* ZrSn3O8 (space group I-42m): mBEEF (remark: doubtful: the cell and its end members may not have kept one structure) enthalpy of mixing ΔH_mix from the P42/nmc end members ZrO2 and SnO2 -3.820 meV per atom